Computed values

DFT (r2SCAN) predicts that tetragonal Zr<sub>2</sub>TiMoSb<sub>2</sub> (P-4m2, No. 115) has a magnetic moment per atom of 0.00 μ_B/atom.
r2SCAN+rVV10 gives cubic PrP (Fm-3m, No. 225) (remark: 4f moments left out) a magnetic moment per atom of 0.00 μ_B/atom.
r2SCAN+rVV10 gives monoclinic Hg<sub>5</sub>Cl<sub>4</sub> (C2/m, No. 12) a magnetic moment per atom of 0.00 μ_B/atom.
DFT (r2SCAN) predicts that KHCO2 (Imm2) has a magnetic moment per atom of 0.00 μ_B/atom.
DFT (r2SCAN) predicts that tetragonal SrAu<sub>2</sub>GaSi (P4/nmm, No. 129) has a magnetic moment per atom of 0.00 μ_B/atom.
r2SCAN+rVV10 gives tetragonal PdSeBr (P4<sub>2</sub>/mmc, No. 131) a magnetic moment per atom of 0.00 μ_B/atom.
DFT (r2SCAN) gives rhombohedral SrCu<sub>2</sub>Al (R-3m, No. 166) a magnetic moment per atom of 0.00 μ_B/atom.
r2SCAN+rVV10 gives tetragonal K<sub>2</sub>HgTe<sub>2</sub> (I4/mmm, No. 139) a magnetic moment per atom of 0.00 μ_B/atom.
HSE06+D3 gives Zn2SiH2F6 (Cmce) a magnetic moment per atom of 0.00 μ_B/atom.
DFT (r2SCAN) gives ScTiNbO6 (P42) a magnetic moment per atom of 0.00 μ_B/atom.
r2SCAN+rVV10 predicts that monoclinic NaPbSbS<sub>3</sub> (Cm, No. 8) has a magnetic moment per atom of 0.00 μ_B/atom.
DFT (r2SCAN) predicts that orthorhombic CsSbO<sub>2</sub> (Pbcm, No. 57) has a magnetic moment per atom of 0.00 μ_B/atom.